[r2SCAN meta-GGA] tetragonal Pd7AgSe2 [I4/mmm], neutral V_{Pd} (11-fold site), 30-atom cell, from the pure elements: energy of formation = 0.7 eV
[MACE-MPA-0 (machine-learned potential)] monoclinic MgLa2Y [C2/m], neutral V_{Y}, 32-atom cell, from the pure elements: energy of formation = 1.4 eV
[r²SCAN+rVV10] tetragonal Ru2NiCuAl2 [P4mm], neutral Ni_{Cu}, 24-atom cell, from the pure elements: energy of formation = -0.1 eV
[vdW-DF-C09] triclinic PbCd2Hg2Se5 [P1], neutral V_{Hg} (site 2 of 2), 30-atom cell, from the pure elements (remark: doubtful: it includes the strain energy of another functional's geometry): energy of formation = 1.7 eV
[MS0] monoclinic CdZn3S3Te [Cm], neutral Te_{i}, 32-atom cell, from the pure elements (remark: doubtful: it includes the strain energy of another functional's geometry): energy of formation = 2.2 eV
[DFT (PBEsol)] tetragonal MnPd5Bi [P4/mmm], neutral Pd_{Mn}, 28-atom cell, from the pure elements: energy of formation = 0.8 eV
[r2SCAN meta-GGA] monoclinic Mg3Zn3S5Se [Cm], neutral V_{S} (site 2 of 3), 36-atom cell, from the pure elements: energy of formation = 4.4 eV
[r²SCAN+rVV10] tetragonal Ti2WCo [P4/mmm], neutral V_{Co}, 32-atom cell, from the pure elements (remark: doubtful: it includes the strain energy of another functional's geometry): energy of formation = 2.4 eV
[DFT (PBEsol)] Al7P3As4 [R3m], neutral Al vacancy (site 1 of 7), 56-atom cell, from the pure elements (remark: doubtful): energy of formation = 4.0 eV
[DFT (PBEsol)] orthorhombic BaSrFeO4 [Cmcm], neutral V_{Sr}, 28-atom cell, from the pure elements: energy of formation = 6.4 eV
[DFT (PBEsol)] triclinic GaAlAs2 [P1], neutral V_{Al} (site 1 of 3), 24-atom cell, from the pure elements (remark: doubtful): energy of formation = 3.6 eV
[r²SCAN+SOC] hexagonal WMo2CrN4 [P-6m2], neutral V_{Mo}, 32-atom cell, from the pure elements: energy of formation = 0.2 eV
[r²SCAN+D3(BJ)] In2Ga2SeTe3 [P3m1], neutral Te vacancy (site 1 of 3), 32-atom cell, from the pure elements: energy of formation = 2.0 eV
[MACE-MPA-0 (machine-learned potential)] monoclinic NaAuS2O8 [P21/c], neutral V_{O} (site 1 of 4), 48-atom cell, from the pure elements: energy of formation = 2.2 eV
[rVV10] trigonal Pt5S4Se6 [P3m1], neutral Se_{Pt} (site 2 of 5), 60-atom cell, from the pure elements: energy of formation = 1.7 eV
[HSE06 hybrid DFT] orthorhombic GeSi6C [Pmm2], neutral V_{Si} (site 4 of 6), 32-atom cell, from the pure elements (remark: doubtful: it includes the strain energy of another functional's geometry): energy of formation = 2.8 eV
[HSE06 hybrid DFT] Ta3Mo [Immm], neutral Ta vacancy (site 2 of 2), 36-atom cell, Ta-rich (remark: doubtful: it includes the strain energy of another functional's geometry): energy of formation = 3.8 eV
[WC] monoclinic CaPd6In6 [C2/m], neutral V_{Pd} (site 2 of 2), 26-atom cell, from the pure elements (remark: doubtful: it includes the strain energy of another functional's geometry): energy of formation = 1.6 eV
[DFT-LDA] Pb3SSe2 [P21/m], neutral Se vacancy (site 1 of 2), 24-atom cell, from the pure elements: energy of formation = 2.4 eV
[r²SCAN+rVV10] trigonal W3MoS5Te3 [P3m1], neutral V_{Te} (site 1 of 3), 36-atom cell, from the pure elements: energy of formation = 1.6 eV
[r²SCAN+D3(BJ)-ATM] triclinic AgH2SO5 [P-1], neutral V_{Ag} (site 1 of 2), 36-atom cell, from the pure elements: energy of formation = 1.6 eV
[DFT (PBEsol)] LaY3Te4 [Cmmm], neutral N interstitial, 48-atom cell, from the pure elements: energy of formation = -2.1 eV
[mBEEF] monoclinic InWO4F [C2/m], neutral V_{W}, 42-atom cell, from the pure elements (remark: doubtful: it includes the strain energy of another functional's geometry): energy of formation = 18.1 eV
[rVV10] rhombohedral Cs2Sn2O3 [R-3m], neutral V_{Sn}, 28-atom cell, from the pure elements (remark: doubtful: it includes the strain energy of another functional's geometry): energy of formation = 4.3 eV